Calculated properties

Compound & Symmetry & Functional & Result \\
\hline
AlZrF$_7$ & Cmme, #67 & r2SCAN & density 4.07 g/cm³; cohesive energy 5.64 eV/atom \\
Rb2At6IBr & P1 & HSE06 & calculated least direct gap 2.20 eV \\